Simulation summary

gas-phase dissociative electron attachment e⁻ + RuMeCl → RuCl⁻ + CH3 by r2SCAN-D4//ωB97X-D3(BJ) (remark: not checked against measurements; a ground state's spin is unsure) → thermochemical threshold at 0 K 0.78 eV